Calculated properties

At the transition-state theory on PBEsol level, Ru adatom at a close-packed Pd(100) step (remark: the same calculation in r2SCAN+rVV10 missed its lab check on barriers; the adatom is metastable, as it's lower once it enters or rearranges the surface) shows an edge-diffusion jump rate per path along the base of the step at 25 °C of 0.19 s⁻¹, an edge-diffusion jump rate per path along the base of the step at 100 °C of 94 s⁻¹, an edge-diffusion jump rate per path along the base of the step at 250 °C of 110000 s⁻¹ and an edge-diffusion jump rate per path along the base of the step at 400 °C of 5.4e+06 s⁻¹.

According to r²SCAN, a Ga atom (neighbours O at 1.80, 1.88 and 1.91 Å; H at 1.74 Å; nearest metal In at 3.21 Å; 1.74 Å from the defect) at an O vacancy holding two H (charge +2; as one H on metal and a hydroxyl; the missing O was bonded to 2 In and 1 Ga; nearest metals Ga at 1.9 Å, In at 2.2 Å, In at 2.2 Å, In at 3.4 Å and In at 3.7 Å) in amorphous indium-gallium oxide (2:1 In:Ga) (remark: not checked against measurements; a learned potential made the glass; without the cell's charged background, about 0.2 eV higher per unit of positive charge; with the core hole its sign may differ) has a ΔE_B(Ga 1s, initial state) with respect to the pristine-film Ga average of 0.68 eV and an initial-state contribution to the Ga 1s binding energy shift, referenced to the same atom with no defect present of 0.65 eV.

At the r²SCAN ΔSCF level, a Zn atom (neighbours O at 1.90, 2.05 and 2.08 Å; H at 1.66 Å; nearest metal Zn at 2.81 Å; 1.66 Å from the defect) at an O vacancy holding one H (charge -1; as H on metal; the missing O was bonded to 1 In, 1 Ga and 1 Zn; nearest metals In at 1.9 Å, Ga at 2.0 Å, Zn at 2.4 Å, In at 2.5 Å and Ga at 3.0 Å) in amorphous 3:2:1 indium-gallium-zinc oxide (remark: not checked against measurements; a learned potential made the glass; it may ionize in a larger cell; metals trap two of the electrons, and in HSE06 such forms are almost never as stable as charge +1; includes a lasting rearrangement of the glass; without the cell's charged background, about 0.2 eV higher per unit of positive charge) shows a Zn 2p core-level shift (CLS) from the mean Zn binding energy in the pristine film of 0.44 eV.

At the r²SCAN on HSE06 geometries level, a vanadium dopant on a B site in c-BN (charge +1, spin 1/2, about D2d symmetry, nucleus: N with 3 B at 1.55 to 1.57 Å and 1 V at 1.79 Å, 1.79 Å from the atom with the most spin, mean of 4 alike) (remark: in a test radical the isotropic part was over 25% off the all-electron value) shows an a_iso(¹⁴N) of -3.48 MHz and a ¹⁴N dipolar HFCC A_dip (A∥ = A_iso + 2A_dip) of 0.98 MHz.

According to r²SCAN, an O atom (bonded to 1 In and 3 Zn at 1.89 to 2.29 Å) in amorphous 5:1:6 indium-gallium-zinc oxide (defect-free, quenched sample 5) (remark: such values missed their lab check; a learned potential made the glass) has a ¹⁷O NMR quadrupolar coupling parameter C_Q of 2.48 MHz and a η (EFG) of 0.27.

According to finite-field PBEsol, those unreacted O-H bonds that were held in place (5 per cell) around the step O-H* + Si(nPr)Cl3 → O-Si(nPr)Cl2* + HCl on α-cristobalite SiO₂(101) surface with 4.9 single silanol groups per nm² (1.6 nm² cell) (remark: not checked against measurements; each bond is taken as a local mode) has a total integrated IR intensity of their stretching bands before the step (out-of-plane polarization) of 35 km/mol.

According to r²SCAN, B migration by the interstitial mechanism in IrO2 [P42/mnm] (at the highest saddle for diffusion in three dimensions, B next to 2 O, host Ir displaced off the lattice sites) has a shortest boron-oxygen distance of 1.39 Å, a B offset from the closest perfect-lattice Ir position (a vacancy) of 0.86 Å and a B jump distance of 1.19 Å.

According to r²SCAN+rVV10 on rescaled r²SCAN geometries, F trapped at a vacancy of Co in CoSi2 [Fm-3m] (F next to 2 Si) (remark: not checked against measurements) has an interstitial F–vacancy binding energy without zero-point correction (positive = attractive) of 1.23 eV and a F–vacancy binding energy (relative to interstitial F, positive for attraction, with r2SCAN ZPE correction) of 1.23 eV.

At the DD-r²SCAN level, a Li interstitial defect paired with a Zn dopant on a Ga site in cubic GaAs (in its lowest form at each charge) shows a lowest principal value of the force dipole tensor at defect charge q = 0 (positive when it dilates the crystal) of 3.1 eV, a second-largest principal component of the elastic dipole tensor for charge state 0 (positive if the defect expands the lattice) of 3.2 eV and an elastic dipole tensor, max. principal value (q = 0, > 0 for expansion) of 3.4 eV.

At the rev-vdW-DF2 level, atomic H on the N-terminated ε-TaN(10-11) surface (1.2 H atoms/nm², most stable site) shows a signed vertical distance of H above the clean slab's top atoms of 0.30 Å, a d_min(H–Ta) of 1.94 Å and a net Bader charge of H of -0.50 e.

According to HSE06 on r²SCAN geometries, an O atom (bonded to 1 In and 2 Ga at 1.86 to 2.21 Å) in amorphous 1:3:2 indium-gallium-zinc oxide (defect-free, quenched sample 8) (remark: such values missed their lab check; a learned potential made the glass) has a ¹⁷O NMR quadrupolar coupling parameter C_Q of 3.98 MHz.

According to r²SCAN, an In atom (bonded to 5 O; 3.67 Å from the defect) at interstitial H (charge -1; as H on metal; nearest metals Zn at 1.8 Å, In at 2.0 Å, In at 3.3 Å, In at 3.3 Å and In at 3.4 Å) in amorphous indium-zinc oxide (5:1 In:Zn) (remark: not checked against measurements; a learned potential made the glass; usually not the lowest form at this charge; without the cell's charged background, about 0.2 eV higher per unit of positive charge; with the core hole its sign may differ) has a ΔE_B(In 1s, initial state) with respect to the pristine-film In average of 0.20 eV and an initial-state contribution to the In 1s binding energy shift, referenced to the same atom with no defect present of -0.20 eV.